Simulation summary

When a short-circuited Ir(111)/Hf₀.₅Zr₀.₅O₂(111)/Ir(111) capacitor with the film in the ferroelectric Pca2_1 phase (6 cation planes thick, ordered alloy, fcc Ir strained to fit the film, abrupt single-domain model, polarization counted from cubic fluorite, with 1 O removed for each outermost cation at its top interface) is calculated with RPBE on r2SCAN+rVV10 geometries (remark: not checked against measurements), the up-minus-down polarization difference in n-type SBH, averaged over both electrodes is -0.22 eV and the Eup − E_down per unit area is 0.33 J m⁻².
When an orthorhombic (Pca2_1) Hf₀.₅Zr₀.₅O₂(111) ferroelectric capacitor with Ru(0001) electrodes at zero bias (6 cation planes thick, ordered alloy, hcp Ru strained to fit the film, abrupt single-domain model, polarization counted from cubic fluorite, with W in place of the metal of the electrode's first plane at its top interface) is calculated with RPBE on r2SCAN+rVV10 geometries (remark: not checked against measurements), the up-minus-down polarization difference in n-type SBH, averaged over both electrodes is -0.26 eV and the Eup − E_down per unit area is 0.10 J m⁻².
We ran PBEsol on r2SCAN+rVV10 geometries on an orthorhombic (Pca2_1) HfO₂(001) ferroelectric capacitor with W(110) electrodes at zero bias (8 cation planes thick, bcc W strained to fit the film, abrupt single-domain model, polarization counted from cubic fluorite, with 1 O removed for each outermost cation at its top interface) (remark: not checked against measurements) and found that its up-minus-down polarization difference in n-type SBH, averaged over both electrodes is -0.77 eV and its Eup − E_down per unit area is 0.49 J m⁻².
We ran PBEsol on r2SCAN+rVV10 geometries on a wurtzite Al₀.₆₇Sc₀.₃₃N(0001) film sandwiched between two W(110) electrodes under short-circuit boundary conditions (8 cation planes thick, ordered alloy with zigzag chains of the rarer cation, bcc W strained to fit the film, abrupt single-domain model, with 1 N added for each outermost cation at its top interface) (remark: not checked against measurements; an electrode reconstructed) and found that its up-minus-down polarization difference in n-type SBH, averaged over both electrodes is -0.31 eV and its Eup − E_down per unit area is -2.43 J m⁻².